Li3SmBi2S6 (space group C2/m); r²SCAN; V/N: 21.6 Å³/atom
MgRh3B2 (space group P6/mmm); r²SCAN; V/N: 12.5 Å³/atom
NiCoCl4 (space group P2/m, no. 10); r2SCAN+U+rVV10; V/N: 20.4 Å³/atom
Ca5InGa4 (space group P4/mmm, no. 123); r²SCAN; V/N: 25.1 Å³/atom
Ni3Cu4Zn (space group C2/m, no. 12); r²SCAN; V/N: 11.2 Å³/atom
BaPd5P3 (space group Cmcm, no. 63); r²SCAN; V/N: 17.5 Å³/atom
Ti5In (space group P-62m, no. 189); r²SCAN; V/N: 17.9 Å³/atom
PrPmO2S (space group P3m1); r²SCAN; V/N: 18.7 Å³/atom
ZrNi4Sn (space group F-43m, no. 216); r²SCAN; V/N: 13.5 Å³/atom
SmDyNBrCl2 (space group C2/m, no. 12); r2SCAN+rVV10; V/N: 23.5 Å³/atom
Ba5Mo2N7 (space group P-1); r²SCAN; V/N: 20.4 Å³/atom
Ba2Cu2SbAs (space group P-6m2, no. 187); r2SCAN+rVV10; V/N: 26.8 Å³/atom
Mg5Zn6Al (space group Immm, no. 71); r²SCAN; V/N: 17.0 Å³/atom
NbPd2Pt (space group I4/mmm, no. 139); r²SCAN; V/N: 15.4 Å³/atom
AgAu7Ga2 (space group I4/mmm); r²SCAN; V/N: 18.2 Å³/atom
ScRhPdSb (space group F-43m); r²SCAN; V/N: 17.1 Å³/atom
Tl2Cu(SeO3)2 (space group C2/m, no. 12); r2SCAN+U+rVV10; V/N: 17.1 Å³/atom
V2FePt8 (space group C2/m, no. 12); r²SCAN; V/N: 14.7 Å³/atom
Hg2NbF6 (space group P-31m, no. 162); r2SCAN+rVV10; V/N: 16.1 Å³/atom
Li2PaZrS4 (space group P2/m); r²SCAN; V/N: 19.1 Å³/atom
Ca2MnH6 (space group Fm-3m, no. 225); r²SCAN; V/N: 9.8 Å³/atom
LaCu2Ge2 (space group I4/mmm); r²SCAN; V/N: 18.1 Å³/atom
Y6NiSi2S14 (space group P3, no. 143); r²SCAN; V/N: 20.6 Å³/atom
Sc5Cu4Al (space group P4/mmm, no. 123); r²SCAN; V/N: 17.4 Å³/atom
Ta2WRu (space group Fm-3m, no. 225); r²SCAN; V/N: 16.2 Å³/atom
TlNp2F8 (space group C2/m); r2SCAN+U; V/N: 15.9 Å³/atom
LaZnInTe3 (space group Cmcm, no. 63); r2SCAN+rVV10; V/N: 33.2 Å³/atom
CaCu4Al2 (space group I4/mmm, no. 139); r²SCAN; V/N: 14.9 Å³/atom
RbIrTe2 (space group R-3m, no. 166); r2SCAN+rVV10; V/N: 28.9 Å³/atom
Ta2MoFe (space group P4/mmm); r²SCAN; V/N: 15.5 Å³/atom
ZrTi4Ni (space group P4/mmm); r²SCAN; V/N: 16.9 Å³/atom
C16H18OS (space group P-1, no. 2); r2SCAN+rVV10; V/N: 8.7 Å³/atom